DFT results

gold(III) phosphate (No. 82) was studied in HSE, where its calculated least direct gap equals 3.67 eV, its calculated band gap with spin-orbit coupling equals 3.36 eV and its calculated least direct gap with spin-orbit coupling equals 3.55 eV.
SrYAlS4 (No. 11) was studied in HSE, where its calculated least direct gap equals 2.86 eV and its calculated band gap with spin-orbit coupling equals 2.66 eV.